Simulation summary

crystal, functional, remark, result
Al3Sc(111) bonded to Al-ended LiAlO2(101), r2SCAN+rVV10, this method failed a lab check: a work of adhesion's change between two substrates, work of separation W_sep 1.58 J/m2; work of adhesion (capped at twice the metal surface energy) 1.58 J/m2; contact angle 87.1 deg
P6_3/mmc MgMoN2(0001) with a Fm-3m Au(111) overlayer, r2SCAN+rVV10, this method failed a lab check: work of separation, work of separation W_sep 2.16 J/m2
"P6_3mc AlN(11-20) with a Pm-3m ZrRu(100) overlayer, lattice match 2", r2SCAN+rVV10, this method failed a lab check: work of separation, work of separation W_sep 2.46 J/m2
Fm-3m Na2O(111) with a P6_3/mmc Hf(0001) overlayer, r2SCAN+rVV10, this method failed a lab check: work of separation, work of separation W_sep 0.453 J/m2
Fd-3m Si(111) with a Fm-3m CeO2(111) overlayer, r2SCAN+rVV10, -, work of separation W_sep 3.10 J/m2; minimum interfacial distance 1.66 Å; interface dipole potential 0.106 eV
"F-43m BeTe(100) with a F-43m AlAs(100) overlayer, lattice match 2", r2SCAN+rVV10, -, work of separation W_sep 2.68 J/m2; minimum interfacial distance 2.25 Å; interface dipole potential -0.371 eV
Pm-3n Mo3Ge(100) with a Pm-3m Ba3SnO(100) overlayer, r2SCAN+rVV10, -, work of separation W_sep 1.85 J/m2; minimum interfacial distance 2.73 Å; Φ(Ba3SnO) − Φ(Mo3Ge) -1.12 eV
R-3c TeO3(01-12) with a C2/c BiVO4(010) overlayer, r2SCAN+rVV10, -, work of separation W_sep 1.92 J/m2; minimum interfacial distance 1.93 Å; interface dipole potential -1.97 eV
Fm-3m NaCl(110) with a Fm-3m Co2MnSi(110) overlayer, r2SCAN+rVV10, this method failed a lab check: work of separation, work of separation W_sep 0.654 J/m2
P-3m1 PdTe2(0001) on P63mc CdS(10-10), r2SCAN+rVV10, this method failed a lab check: work of separation, work of separation W_sep 0.512 J/m2
Fm-3m ZrO2(111) with a P-1 In4Sn3O12(01-1) overlayer, r2SCAN+rVV10, -, work of separation W_sep 2.33 J/m2; minimum interfacial distance 2.05 Å; interface dipole potential -0.0419 eV
"Pnma NiSi(001) with a P4_2/mnm RuO2(100) overlayer, lattice match 4", r2SCAN+rVV10, -, work of separation W_sep 3.07 J/m2; minimum interfacial distance 1.65 Å; Φ(RuO2) − Φ(NiSi) 1.25 eV
Fm-3m CaO(100) with a Pm-3m YZn(110) overlayer, r2SCAN+rVV10, this method failed a lab check: work of separation, work of separation W_sep 1.08 J/m2
I4/mcm TlInTe2(100) on I4/mcm KInTe2(100), r2SCAN+rVV10, -, work of separation W_sep 0.617 J/m2; minimum interfacial distance 3.59 Å; interface dipole potential 0.359 eV
P4_2/mnm MgSb2O6(100) with an Imm2 SrSi6N8(100) overlayer, r2SCAN+rVV10, -, work of separation W_sep 3.65 J/m2; minimum interfacial distance 1.65 Å; interface dipole potential -0.486 eV
Fm-3m SrS(100) with a P6_3/mmc MnSb(10-10) overlayer, r2SCAN+rVV10, this method failed a lab check: work of separation, work of separation W_sep 0.322 J/m2
R-3m B(10-11) with a P6_3/mmc Co(0001) overlayer, r2SCAN+rVV10, this method failed a lab check: work of separation, work of separation W_sep 4.43 J/m2
F-43m SiC(110) with a R-3m TlBiTe2(10-14) overlayer, r2SCAN+rVV10, -, work of separation W_sep 1.42 J/m2; minimum interfacial distance 2.35 Å; interface dipole potential -0.954 eV
F-43m InAs(110) on P63/m Ba4Ta2O9(10-10), r2SCAN+rVV10, -, work of separation W_sep 0.642 J/m2; minimum interfacial distance 2.15 Å; interface dipole potential 2.10 eV
Pmn2_1 Te2SO7(010) with a Pnma PbCl2(100) overlayer, r2SCAN+rVV10, -, work of separation W_sep 0.313 J/m2; minimum interfacial distance 2.59 Å; interface dipole potential 0.495 eV
F-43m ZnS(110) on Fddd Sc2Se3(001), r2SCAN+rVV10, -, work of separation W_sep 1.07 J/m2; minimum interfacial distance 2.44 Å; interface dipole potential 0.392 eV
F-43m CdS(111)A with a P-3m1 SrZn2As2(0001) overlayer, r2SCAN+rVV10, -, work of separation W_sep 0.928 J/m2; minimum interfacial distance 2.54 Å; interface dipole potential 0.548 eV
P6/mmm TaB2(10-11) on P3121 Te(10-10), r2SCAN+rVV10, this method failed a lab check: work of separation, work of separation W_sep 1.11 J/m2
C2/c Pd5B2(100) on F-43m AlSb(110), r2SCAN+rVV10, this method failed a lab check: work of separation, work of separation W_sep 2.30 J/m2